Calculated properties

We ran r2SCAN on ScGaAl (P-6m2) and found that its resistivity times mean free path, ρλ (in the basal plane) is 20.45 10⁻¹⁶ Ω m² and its resistivity times mean free path, ρλ (along c) is 10.18 10⁻¹⁶ Ω m².

We ran PBEsol on AgCu (P63/mmc) (on the lattice of SnCu) and found that its resistivity times mean free path, ρλ (in the basal plane) is 14.25 10⁻¹⁶ Ω m² and its resistivity times mean free path, ρλ (along c) is 10.23 10⁻¹⁶ Ω m².